DFT results

## GdPtAs [P-6m2, No. 187]
DFT (r2SCAN) results
volume per atom: 21 Å^3/atom

## Hf3Ta2 [R-3m, No. 166]
DFT (r2SCAN) results
volume per atom: 20 Å^3/atom

## BaNi4O8 [P-3m1]
r²SCAN+U results
volume per atom: 13 Å^3/atom

## YbCO [C2/m, No. 12]
r²SCAN+rVV10 results
remark: the magnetic order is undecided
maximum local moment m_max: 0.92 μB
saturation magnetic polarisation J_s: 0.29 T
energy of the lowest non-ferromagnetic order relative to the ferromagnetic state: 0.0 meV per magnetic atom

## C14 CrBe2
DFT (r2SCAN) results
net spin moment: 0.0 Bohr magnetons per atom

## Y2OCl4 [P21/m]
r²SCAN+rVV10 results
calculated direct gap E_g^dir: 3.30 eV

## PaIrAl [P-62m, No. 189]
DFT (r2SCAN) results
density: 12.96 g/cm^3
E_coh: 6.66 eV per atom
DOS at E_F: 0.493 per eV per atom

## PbIr2Se3 [P21, No. 4]
r²SCAN+rVV10 results
volume per atom: 19 Å^3/atom